DFT results

formula  symmetry  system  theory  remark  result
Mn₂GeIn  P4/mmm, No. 123  -  PBEsol+SOC  -  density of states N(E) averaged over approximately EF ± 0.2 eV 0.607 states/eV per atom; largest on-site spin moment 1.934 μB; highest atom-resolved orbital moment mL in absolute value 0.024 μB
SbAl₄PAs₄  R3m, No. 160  -  vdW-DF3-opt2  -  density of states N(E) averaged over approximately EF ± 0.2 eV 0.344 states/eV per atom
BaIr₂BAs  I4mm, No. 107  -  DFT (r2SCAN)  -  density of states N(E) averaged over approximately EF ± 0.2 eV 0.274 states/eV per atom
Zr₂Pt₃  Immm, No. 71  constrained to the Nb₂Pt₃ lattice  SCAN+rVV10  -  density of states N(E) averaged over approximately EF ± 0.2 eV 0.676 states/eV per atom
CrAl3  I4/mmm  -2% uniaxial strain along [001]  DFT (r2SCAN)  not the ground state  density of states N(E) averaged over approximately EF ± 0.2 eV 0.315 states/eV per atom; spin polarization around the Fermi energy -17.62 %; largest on-site spin moment 2.823 μB
Mn₃Co₃Ni₂  Immm, No. 71  biaxial ε∥ = +3%, (100) plane  hybrid DFT (HSE06)  -  density of states N(E) averaged over approximately EF ± 0.2 eV 0.467 states/eV per atom; spin polarization around the Fermi energy -50.07 %; largest on-site spin moment 3.600 μB
sulfur (S)  P4₂/mnm, No. 136  4 GPa  TASK  doubtful  density of states N(E) averaged over approximately EF ± 0.2 eV 0.505 states/eV per atom; mean Fermi speed 5.905 10⁵ m/s
L21 TiCo₂Al  -  -  GW (G0W0 from PBEsol)  -  density of states N(E) averaged over approximately EF ± 0.2 eV 0.393 states/eV per atom; spin polarization around the Fermi energy 99.05 %
Rh₂Cu₇  Fmmm, No. 69  constrained to the Rh₂Pt₇ lattice  hybrid DFT (HSE06)  -  density of states N(E) averaged over approximately EF ± 0.2 eV 0.509 states/eV per atom
HfAl₂Ga₆  P6/mmm, No. 191  -  WC  doubtful: the k-mesh, or the interpolation on it, may be too coarse  density of states N(E) averaged over approximately EF ± 0.2 eV 0.433 states/eV per atom
YLuAu₂In₄  Amm2, No. 38  -  SG4  -  density of states N(E) averaged over approximately EF ± 0.2 eV 0.414 states/eV per atom
Hf₅ZrO₃  R3, No. 146  -  DFT (r2SCAN)  -  density of states N(E) averaged over approximately EF ± 0.2 eV 0.222 states/eV per atom; G_VRH 109.4 GPa; Hill Young's modulus EH 274.2 GPa; C11 332.4 GPa; C12 105.2 GPa; C13 119.2 GPa
Zr₃AlSe  Cmcm, No. 63  -  DFT (r2SCAN)  -  density of states N(E) averaged over approximately EF ± 0.2 eV 0.596 states/eV per atom; G_VRH 55.66 GPa; Hill Young's modulus EH 142.9 GPa; Poisson's ratio νH in the Hill approximation 0.284; longitudinal acoustic velocity (polycrystalline average) 5.611 km/s; aggregate shear-wave velocity VS 3.082 km/s
In2AlSe4  I-4  -  DFT-PBEsol  -  density of states N(E) averaged over approximately EF ± 0.2 eV 0.330 states/eV per atom
In₄NAs₂Sb  R3m, No. 160  -  DFT-PBEsol  -  density of states N(E) averaged over approximately EF ± 0.2 eV 0.109 states/eV per atom
Sc₅AgAu₄  P4/mmm, No. 123  -  AM05  doubtful  density of states N(E) averaged over approximately EF ± 0.2 eV 0.828 states/eV per atom